Q: What does DD-PBE0 on HSE06 geometries give for the P-Mn pair (P_{N}–Mn_{Ga}) in wurtzite gallium nitride (charge +1, spin 3/2, about Cs symmetry, nucleus: Ga with 4 N at 1.93 to 1.95 Å, 3.29 Å from the atom with the most spin, mean of 2 alike) (remark: the isotropic part lacks core polarization)?
A: The isotropic ⁶⁹Ga hyperfine coupling a is 21.9 MHz and the axial ⁶⁹Ga hyperfine coupling b (A∥ = a + 2b) is 1.66 MHz.

Q: What does DD-PBE0 on HSE06 geometries give for a Zr dopant on a Ga site in zinc-blende gallium phosphide (F-43m) (charge -1, spin 1, about Td symmetry, nucleus: Ga with 4 P at 2.36 Å, 6.69 Å from the atom with the most spin, mean of 12 alike) (remark: a mean over unlike nuclei or directions; the isotropic part lacks core polarization)?
A: The isotropic ⁶⁹Ga hyperfine coupling a is 5.10 MHz and the axial ⁶⁹Ga hyperfine coupling b (A∥ = a + 2b) is 0.07 MHz.

Q: What does DD-PBE0 on HSE06 geometries give for the Mg-Al pair (Mg_{Ga}–Al_{Ga}) in monoclinic gallium oxide (charge +1, spin 1, on the Ga site with 6 O at a mean 2.00 Å and the Ga site with 6 O at a mean 2.00 Å, about C1 symmetry, nucleus: Ga with 4 O at 1.80 to 1.93 Å, 3.63 Å from the atom with the most spin) (remark: the isotropic part lacks core polarization)?
A: The isotropic ⁶⁹Ga hyperfine coupling a is -37.3 MHz and the axial ⁶⁹Ga hyperfine coupling b (A∥ = a + 2b) is 1.04 MHz.

Task: estimate the HSE06 hybrid DFT result for interstitial Co in zinc-blende GaAs (F-43m) (charge +1, spin 1, about Td symmetry, nucleus: Ga with 4 As at 2.45 to 2.46 Å, 8.39 Å from the atom with the most spin, mean of 24 alike) (remark: the isotropic part lacks core polarization).
Answer: isotropic ⁶⁹Ga hyperfine coupling a 1.05 MHz and axial ⁶⁹Ga hyperfine coupling b (A∥ = a + 2b) 0.07 MHz